Simulation summary

Q: What does DFT (PBEsol) give for a neutral C vacancy (next to 1 Hf and 5 Ti) in HfTi4C5 (space group I4/m) (40-atom cell, from the pure elements)?
A: The defect formation energy is 0.73 eV.

Q: What does DFT-LDA give for the neutral N_i defect in ordered Sc0.5In0.5N (space group C2/c, monoclinic) (32-atom cell, from the pure elements) (remark: doubtful: it includes the strain energy of another functional's geometry)?
A: The defect formation energy is 2.51 eV.

Q: What does SOGGA give for the neutral V_O defect (6-fold site) in LaCuO3 (space group Imma, orthorhombic) (40-atom cell, from the pure elements) (remark: doubtful: it includes the strain energy of another functional's geometry)?
A: The defect formation energy is 1.42 eV.

Q: What does DFT (PBEsol) give for the neutral Cu_i defect in KMnSbCl6 (space group P312, trigonal) (27-atom cell, from the pure elements)?
A: The defect formation energy is 1.45 eV.

Q: What does r2SCAN meta-GGA give for the neutral In_Ga defect in ZrIn2Ga (space group P4/mmm, tetragonal) (32-atom cell, from the pure elements)?
A: The defect formation energy is 0.28 eV.

Task: estimate the r2SCAN+rVV10 result for the neutral V_Rh defect (14-fold site) in CrRh4Ga3 (space group R-3m, rhombohedral) (32-atom cell, from the pure elements).
Answer: defect formation energy 1.82 eV

Q: What does HSE06 hybrid DFT give for the neutral V_Ga defect in Ca5MgGa2 (space group Fmmm, orthorhombic) (32-atom cell, from the pure elements) (remark: doubtful: it includes the strain energy of another functional's geometry)?
A: The defect formation energy is 1.24 eV.

Task: estimate the HSE06 hybrid DFT result for the neutral V_Zn defect in CaMgZn2Al2 (space group P-3m1, trigonal) (36-atom cell, from the pure elements) (remark: doubtful: it includes the strain energy of another functional's geometry).
Answer: defect formation energy 1.13 eV

Q: What does DFT (PBEsol) give for a neutral In vacancy (site 1 of 6) in In2NP (space group Cm) (36-atom cell, from the pure elements)?
A: The defect formation energy is 3.01 eV.

Q: What does r2SCAN meta-GGA give for a neutral Ag vacancy (site 1 of 2) in CaAg2TeSe4 (space group Imma) (32-atom cell, from the pure elements)?
A: The defect formation energy is 0.59 eV.

Task: estimate the DFT (PBEsol) result for the neutral V_Pt defect (site 3 of 4) in YZr2Pt9 (space group P4/mmm, tetragonal) (24-atom cell, from the pure elements).
Answer: defect formation energy 2.50 eV

Task: estimate the PET-OMAD-S (machine-learned potential) result for the neutral V_In defect (2-fold site) in Rh2ZnIn5 (space group P4_2/m, tetragonal) (32-atom cell, from the pure elements).
Answer: defect formation energy 1.32 eV

Task: estimate the HSE06 hybrid DFT result for the neutral V_O defect in YRuPO (space group P4/nmm, tetragonal) (32-atom cell, from the pure elements) (remark: doubtful: it includes the strain energy of another functional's geometry).
Answer: defect formation energy 5.31 eV

Task: estimate the r2SCAN+D3(BJ) result for the neutral Nb_i defect in NbSeBr3 (space group P2/c, monoclinic) (40-atom cell, from the pure elements).
Answer: defect formation energy 0.41 eV

Q: What does MS-B86bl give for the neutral Ga_Se defect (next to 1 Ga and 3 In) in ordered In1.5Ga1.5Se4 (space group R-3m, rhombohedral) (28-atom cell, from the pure elements) (remark: doubtful: it includes the strain energy of another functional's geometry)?
A: The defect formation energy is 1.41 eV.

Task: estimate the r2SCAN meta-GGA result for a neutral Zn-on-Bi antisite in Ti6ZnBi (space group Pm-3) (32-atom cell, from the pure elements).
Answer: defect formation energy -0.04 eV